Computed values

DFT-LDA run on chalcopyrite CdSiAs2 finished: hole conductivity effective mass (directional harmonic mean) = 0.081 m₀
r2SCAN meta-GGA run on SrGa2Se2Te2 [Cccm, no. 66], Sb_Se defect, 1 in every 8 substituted finished: ΔE_sub = 2.25 eV